DFT results

Formula & Symmetry & Case & Theory & Remark & Result \\
\hline
Cd3 Mg3 S2 Se4 & P3m1, no. 156 & - & GGA-PBEsol & - & calculated largest energy gap near the Fermi level 1.077 eV; calculated E$_{gap}$ (HOMO-LUMO) 1.077 eV \\
Co3 Fe1 Pd3 & Imm2, no. 44 & - & PET-OMat-S (machine-learned potential) & - & bulk modulus 158 GPa \\
Cl6 Cs2 K1 Rh1 & Fm$\bar{3}$m, no. 225 & neutral V$_{\mathrm{Cl}}$ defect, 40-atom supercell & HSE06 hybrid DFT & - & calculated largest energy gap near the Fermi level 2.427 eV; calculated E$_{gap}$ (HOMO-LUMO) 2.427 eV; total magnetization of the cell 1 μ_B; largest on-site spin moment 0.747 μ_B \\
Nb1 O4 V1 & I4$_1$/a, no. 88 & (001) face, 5.1 Å thin film & HSE06 hybrid DFT & - & largest on-site spin moment 1.559 μ_B \\
HfTiGe & I4/mmm & (001) surface, 7.4 Å film & DFT-LDA & doubtful: it includes the strain energy of another functional's geometry & surface energy per unit area 2.0 J m-2 \\
Al1 Mo1 V6 & Amm2, no. 38 & Ni$_{\mathrm{Al}}$ defect, 1 out of 4 & GGA-PBEsol & - & DOS near E$_F$ (about ±0.4 eV) 1.099 states/eV per atom \\
Ge2 Sn2 Sr1 & - & slab cut parallel to the (11$\bar{2}$0) plane, ~10 Å thick, indexed on the ordered crystal's axes & GGA-PBEsol & - & a-axis lattice constant 6.844 Å; cell parameter along the b axis 8.289 Å; nearest-neighbor distance averaged over all atoms 2.842 Å; separation of the outermost nuclei along the surface normal 7.320 Å \\
In3 Ru2 Sc3 & P31m, no. 157 & neutral Sc$_{\mathrm{In}}$ defect, relative to the pure elements, supercell of 24 atoms & r2SCAN meta-GGA & - & defect formation energy -0.1 eV \\